{"compound": "MoN", "space_group": "P63/mmc, #194", "system": "+1% uniaxial strain along [0001]", "method": "DFT-r2SCAN", "lattice constant a [Å]": 2.839, "lattice constant c [Å]": 11.51, "density [g/cm³]": 9.097, "mean distance to the nearest neighbour [Å]": 2.161, "shortest distance from Mo to its first shell of neighbours [Å]": 2.140, "longest distance from Mo to its first shell of neighbours [Å]": 2.221, "experiment": "unstrained MoN (phase not stated): density 9180 kg/m³"}
{"compound": "Rb2SeBr4", "space_group": "I4/mmm, #139", "method": "BLYP", "mean electron mass [electron masses]": 0.90}
{"compound": "LuBiV2O8", "space_group": "I-4, #82", "method": "PET-OMat-S (machine-learned potential)", "volume [Å³ per atom]": 12.4}
{"compound": "ordered Hg0.5Zn0.5S0.5Se0.5", "space_group": "Cm, #8", "method": "DFT-r2SCAN", "mean electron mass [electron masses]": 0.08}